DFT results

Crystal & Case & Theory & Remark & Quadrupole coupling C_Q of ²H [MHz] & Field-gradient asymmetry η \\
\hline
amorphous InGaZnO₄ quenched at 270 K/ps & H atom (neighbours Ga at 1.65 Å (which has 3 O), Zn at 1.83 Å (3 O); nearest O at 2.71 and 2.78 Å) at an O vacancy holding two H (charge 0; as two H on metals; the missing O was bonded to 1 In, 1 Ga and 2 Zn; nearest metals Ga at 1.9 Å, Zn at 2.1 Å, Zn at 3.1 Å, In at 3.3 Å and In at 3.4 Å) & HSE06 on r2SCAN geometries & such values missed their lab check, which had only other elements; a learned potential made the glass; includes a lasting rearrangement of the glass & 0.082 & 0.09 \\